BaLa2MnS5 (space group I4/mcm), spins alternating (101) planes by DFT-PBEsol → magnetic moment 0.0 μB/atom
Pt4CoCuAl6 (space group I4/mmm), +1% biaxial strain in the (001) plane by DFT-PBEsol → density of states within about 0.4 eV of the Fermi level 0.361 states/eV per atom, energy relative to the unstrained cell 1.122 meV/atom, mean in-plane stress, positive in tension 1.417 GPa